## CuO, film with its surfaces parallel to the (101) planes, thickness t ≈ 8 Å
DFT-PBEsol results
density of states within about 0.2 eV of the Fermi level: 0.694 states/eV per atom